We ran DFT-r2SCAN on F hopping between interstitial positions in tantalum heminitride (Ta₂N) (space group P-31m) (highest saddle point for diffusion in the (001) plane, F coordinated by 4 Ta and 2 N) and found that its shortest F-Ta distance is 2.09 Å, its shortest F-N distance is 2.57 Å, its distance of F from the nearest ideal Ta site is 1.72 Å and its length of F's hop is 1.45 Å. When F hopping between interstitial positions in elemental tantalum (Ta) (space group Im-3m) (at the highest-energy saddle point for 3D diffusion, F coordinated by 4 Ta) is calculated with DFT-r2SCAN, the shortest F-Ta distance is 2.11 Å, the distance of F from the nearest ideal Ta site is 1.85 Å and the length of F's hop is 1.65 Å.